| Compound | Symmetry | System | Method | Remark | Result |
|---|---|---|---|---|---|
| α-Al2O3 | R-3c, #167 | interstitial Mo atom, charge +2, spin 1, about S6 symmetry, nucleus: O with 4 Al at 1.81 to 1.98 Å, 4.47 Å from the atom with the most spin, mean of 6 alike | DD-PBE0 on HSE06 geometries | - | ¹⁷O hyperfine coupling (Axx + Ayy + Azz)/3 -0.24 MHz; anisotropic ¹⁷O hyperfine coupling constant b (A∥ = a + 2b) -0.16 MHz; electric quadrupole interaction constant eQV_zz/h of O-17 2.23 MHz; spin density integrated over the atom's Voronoi cell 0.001 electrons |
| MFM capacitor at V = 0 (film: Pca21 Hf0.5Zr0.5O2 (001), both electrodes: TaN (111) with Ta termination) | - | 8 cation planes thick, ordered alloy, rock-salt TaN strained to fit the film, abrupt single-domain model, polarization counted from cubic fluorite, with 1/2 H added for each outermost cation at its top interface, polarized away from the top interface | r2SCAN+rVV10 | not checked against measurements; an electrode reconstructed in the reference capacitor | change in electron barrier height at the top interface relative to the stoichiometric interface -0.11 eV |
| BN | F-43m, #216 | primary N recoil, bonded to 4 B, 184-atom cell at 0 K, kicked along [0.75 0.4 1], 54° from pointing at a bonded neighbour, on a line that passes 0.9 Å from the N atom 2.4 Å ahead | r2SCAN molecular dynamics | - | max. KE of any other atom (E_PKA = 35.7 eV) 4.8 eV |
| N dangling bond (back-bonded to two Si atoms) with added F near the Si3N4/Si(001) interface | - | 4.4 Å into the amorphous Si3N4 from interface 1 | HSE06 hybrid DFT | one site in one model; the site was built around H, so may be tight; a lower structure may be missing; not checked against measurements | energy of the passivation reaction with respect to free F2 molecules, for a Fermi level at the center of the Si bandgap (negative values exothermic) -0.82 eV; defect passivation energy with HF as the reactant and 1/2 H2 as the byproduct (Fermi energy at the center of the silicon bandgap, negative if exothermic) 2.09 eV |
| α-cristobalite SiO2(101) with 4.9 single silanols per nm² | - | band of the O-H stretch of hydrogen-bonded OH bonded to Si (the 2nd highest in wavenumber of 4 such; one mode per cell) at the reacting site before the step Si-O-H* + HfCl4 → Si-O-HfCl3* + HCl (earlier: SiCl4 binds at O-H and loses Cl as HCl, then H2O replaces the grafted group's Cl with OH, releasing HCl (three times)), 1.6 nm² cell | DFT (PBEsol) | not checked against measurements | IR band intensity per simulation cell (electric field along the surface normal) 39 km/mol |
| CoSi2(111) without adsorbates, its outer trilayer consisting of one Co plane between two Si planes | - | I atom (bonded to Si, and to Co of the surface) of intact adsorbed SiI4, coverage 0.91 per nm² | RPBE ΔSCF on r2SCAN+rVV10 geometries | its lab check passed, but had no case like this; at best metastable, as a reacted form is lower | I 3d5/2 binding energy (referenced to the Fermi level, calibrated to one measured line) 620.09 eV |
| rhodium (100) surface with adsorbed AlF | - | 1.16 nm² cell | RPBE//rev-vdW-DF2 | not checked against measurements; lies above a mixture of thinner and denser layers in rev-vdW-DF2 | mean adsorption energy per adsorbate at 5.2 per nm² (negative values mean binding) -3.35 eV |
| bare Cu(111) surface | - | Al atom (in C4H10AlO; bonded to O and C, and to 3 Cu of the surface) of the adsorbed product of the step AlMe2(OiPr) → AlMe(OiPr)* + Me*, coverage 1.14 per nm² | RPBE ΔSCF on r2SCAN+rVV10 geometries | not checked against measurements; the product may have lower forms | core-level Al 2p3/2 binding-energy shift (relative to Al bonded to O and 2 C in gaseous AlMe2(OiPr), after adding the adsorbate-free surface's work function) -1.85 eV |
| bare tetragonal SrTiO3(001), SrO-ended | - | ordered monolayer of the phosphonic acid C10H6F17O3P (R-PO(OH)2 → RPO3H* + H*, R = 1H,1H,2H,2H-perfluorodecyl, H* on a surface anion), 2.2 molecules per nm², 2 per cell | r2SCAN+rVV10 on rev-vdW-DF2 geometries | this kind of calculation missed its lab check; such changes were mostly too negative; protons moved, so the layer isn't quite the equation's product; includes a rearrangement of the surface | coating-induced vacuum level shift without band bending 2.57 eV |
| AlSb | F-43m, #216 | Al-site Ge in the core of the 30° Al-core Shockley partial, Burgers vector 1/6⟨112⟩, line along ⟨110⟩, glide plane (111), core structure: glide set, with its core atoms paired along the line, one defect per 17.5 Å of line | HSE06 on r2SCAN geometries | the same calculation in r2SCAN missed its lab check in Si; includes the potential of a charged line, which depends on the cell | defect–dislocation binding energy for q = +1, positive for attraction 0.90 eV |
| diffusion of the pair of substitutional Cl and a vacancy on Si sites along the (011) twin boundary in MnP-type NiSi | - | - | r2SCAN meta-GGA | not checked against measurements | migration barrier along [100] 1.45 eV; migration barrier along [01-1] 1.41 eV; lowest activation energy for migration along the boundary minus that in the bulk -0.04 eV; migration barrier in the easiest direction minus the bulk's, plus the segregation energy -0.46 eV |
| clean monoclinic HfO2(-111) surface | - | N atom (bonded to 2 C and Si, and to Hf of the surface; one of 2 alike) of intact adsorbed SiH(NMe2)3, coverage 0.76 per nm² | r2SCAN+rVV10 | - | shortest N-C bond distance 1.48 Å; length of the longest nitrogen–carbon bond 1.49 Å; d(N–Si) 1.91 Å; N–Hf bond length to the surface 2.42 Å; height above the topmost non-hydrogen atom of the adsorbate-free surface 1.3 Å |
| β-Ga2O3 | - | substitutional Si impurity at the Ga site neighboring a substitutional Li impurity at the Ga site, charge 0, at a 4-fold site of Ga, C1 symmetry | RPBE at r2SCAN's lattice | - | average distance between the defect Si atom and 2 neighboring O atoms 1.638 Å |
| Mo | Im-3m, #229 | solute element Sb at the (110)-oriented free surface, unreconstructed, with the step along [1-11], on the vicinal (5 4 -1) surface with terraces 11.5 Å wide, one Sb per 8.1 Å of step, with Sb in place of a top-layer Mo atom in the terrace's middle | DFT (PBEsol) | - | height relative to the unrelaxed terrace 0.42 Å; closest Sb-Mo contact 2.82 Å |
| O interstitial in amorphous In-Ga-O (In:Ga = 1:5) | - | mean over 5 sites with 3 Ga around the defect's anion, Fermi level at the conduction band minimum, against ½O2 | HSE06 hybrid DFT | a learned potential made the glass; not checked against measurements, and a related check on crystals missed | energy of formation for charge state -2 -1.74 eV |
| α-In2Se3-type monolayer of Ga2SSe2 (Se-Ga-S-Ga-Se from the bottom) | - | second-lowest form kept from a search in a 1×1 cell, on the polar form's lattice, space group P1 | r2SCAN+rVV10 | not checked against measurements; only roughly relaxed, and may have returned to the polar or another known form | total-energy difference E − E(polar) 21.00 meV per 5-atom cell; magnitude of the electrostatic potential step across it 0.13 V; vertical distance between the topmost and bottommost atoms 6.25 Å |
| InAlP2 | P-4m2, #115 | substitutional Bi impurity at the In site, with the pure elements as reservoirs | r2SCAN with HSE06 band edges | not checked against measurements | defect formation energy at mid-gap 2.25 eV; q minimizing the formation energy E_f(q) at EF = Eg/2 above the VBM 0.00 e |
| bare Al(111) | - | Cl atom (bonded to Si; one of 4 alike) of intact adsorbed Si2Cl6, coverage 0.91 per nm² | r2SCAN+rVV10 | partly dissociated, with a bond stretched by over 18%; at best metastable, as a reacted form is lower | d(Cl–Si) 2.04 Å; height above the topmost non-hydrogen atom of the adsorbate-free surface 5.9 Å |
| H interstitial in amorphous In-Ge-O (In:Ge = 5:1) | - | mean over 4 sites with 1 Ge around the site, Fermi level at the conduction band minimum, against ½H2 | HSE06 hybrid DFT | a learned potential made the glass; not checked against measurements | defect formation energy for q = -1, with only the hydride counted at q = -1 1.66 eV |
| amorphous Ga-Zn-O with Ga:Zn = 2:1 | - | O atom (bonded to 3 Ga; 2.66 Å from the defect) at an O vacancy holding one H (charge +1; as H on metal; the missing O was bonded to 2 Ga and 1 Zn; nearest metals Ga at 2.1 Å, Zn at 2.4 Å, Ga at 2.5 Å, Ga at 2.6 Å and Zn at 3.2 Å) | LAK on r2SCAN geometries | such values missed their lab check; a learned potential made the glass | nuclear quadrupole coupling constant C_Q of ¹⁷O 5.90 MHz |
| GeS2 glass | - | reaction S-S + HCl → S-Cl + H-S of one molecule with one S-S bond, at one 2.06 Å bond picked as typical, with the attacked S bonded to 1 S and 1 Ge, and the leaving S to 1 S and 1 Ge at an angle of 95° to the bond | r2SCAN+rVV10 | barely checked against measurements; a learned potential made the glass; other bonds change too; probably about 0.2 eV too low, to judge by coupled cluster on molecules; the highest of 2 saddles | energy of the transition state with respect to the separated reactants (free molecule and glass) 1.35 eV; energy barrier relative to the most stable pre-reaction complex at the bond 1.48 eV |
| otherwise uncovered (10-10) surface of In0.25Ga0.75N | - | reaction Mg(C5H5)2(g) + NH2* → NH(MgC5H5)* + C5H6(g) (exchange with a surface group; the two bonds swap partners) at a surface Ga atom, a neighbouring N bears H, 1.39 nm² cell | ωB97M-V//r2SCAN+rVV10 | not checked against measurements; a higher saddle may lie on the way; a lower path may exist; crowded by its periodic images; one random arrangement of the alloy; the saddle covers only a later part of the step; the saddle covers only part of the step | ΔE‡_rev (adsorbed products) 0.52 eV |
| one adsorbed Fe atom on an Au(100) substrate | - | - | r2SCAN+rVV10 | - | energy change on exchange with a surface atom -0.153 eV |
| reaction W(CO)3(N2)(g) + e⁻ → W(CO)2(N2)⁻(g) + CO(g) | - | - | CCSD(T)//ωB97X-D3(BJ) | not checked against measurements | thermodynamic energy threshold E_thr at 0 K 0.55 eV |
| the gas-phase ligand exchange MoO2Br2 + Ga(CH3)3 → MoO2(CH3)Br + Ga(CH3)2Br | - | - | CCSD(T)//ωB97X-D3(BJ) | not checked against measurements | reaction enthalpy ΔHr (298 K) -27.6 kJ mol⁻¹ |
| wurtzite AlN | P63mc | Zr on Al's site next to a vacancy of Al, charge -1, spin 1/2, about C1 symmetry, nucleus: Zr with 5 N at 1.93 to 2.52 Å, part of the defect, 4.27 Å from the atom with the most spin | HSE06 hybrid DFT | the isotropic part is numerically unsure by about 3 MHz; the isotropic part lacks core polarization | smallest-magnitude principal value of the ⁹¹Zr hyperfine tensor -0.11 MHz; zirconium-91 principal hyperfine coupling (intermediate in magnitude) 0.20 MHz; ⁹¹Zr hyperfine interaction tensor eigenvalue of greatest magnitude 0.44 MHz |
| Ta_Ti-doped cubic SrTiO3 (Pm-3m) at 6.25% Ti-site occupancy (1.0×10^21 cm^-3) | - | periodic array of neutral dopants, at the undoped r2SCAN lattice, no spin-orbit coupling | LAK on r2SCAN geometries | not checked against measurements; forms that distort the whole host were lower | shift of the valence band maximum on doping, referenced to the host atomic cores -0.075 eV; Bloch spectral weight of the VB edge 99 %; VBM weight on Ta 0.0 %; dopant-induced CB edge shift (host-core reference) 0.055 eV; remaining spectral weight at the bottom of the conduction band 99 %; Ta character of the CBM 3.1 % |
| reaction Zr(MeCp)2* → Zr(MeCp)* + (MeCp)* on Si-terminated ZrSi2(021) (axes c < a < b) | - | - | rev-vdW-DF2 | this method missed its lab check; DFT didn't follow the whole path | forward activation barrier from the adsorbed reactant 1.17 eV |
| zinc-blende InP | - | substitutional S impurity at the P site neighboring a substitutional N impurity at the P site, charge +1, Cs symmetry, local vibrational mode: the 3rd highest of 3 | r2SCAN meta-GGA | - | Δω_harm (¹⁴N → ¹⁵N at the defect N) -13.1 cm^-1 |
| amorphous In-Zn-O with In:Zn = 2:1 | - | O atom (bonded to 4 Zn; 2.95 Å from the defect) at interstitial H (charge -1; as H on metal; nearest metals Zn at 1.6 Å, Zn at 1.8 Å, Zn at 2.9 Å, In at 2.9 Å and In at 3.1 Å) | r2SCAN meta-GGA | such values missed their lab check; a learned potential made the glass; usually not the lowest form at this charge | nuclear quadrupole coupling constant C_Q of ¹⁷O 2.20 MHz; asymmetry parameter η of the electric field gradient tensor 0.84 |
| IrCl3 on C2H5-precovered Ir(111) (4.8 C2H5/nm²) | - | 1.03 nm² cell | optB88-vdW//rev-vdW-DF2 | the same calculation in rev-vdW-DF2 missed its lab check on clean surfaces | energy of adsorption (negative = exothermic) -3.52 eV |
| first intermediate in the aqueous cleavage of the Si-O bond of SiF3-OAl(OH)3⁻ (a cluster model of a silicate of Al) by F⁻ | - | 3 further explicit waters, etchant at 1 mol/L, associative path; at this point: adduct | B3LYP-D4/C-PCM | continuum solvation is poor at so high a charge | length of the Si–O bond to the leaving group 1.606 Å |